DFT results

[hybrid DFT (HSE06)] PdPb₂, (100)-oriented film, approx. thickness 14 Å, Ge instead of the outermost Pb: workfunction = 4.5 eV